First-principles data

* PdCo₂ intermetallic (space group P3̄m1, no. 164): DFT-PBEsol lowest optical phonon frequency at Γ (imaginary shown as negative) 98.67 1/cm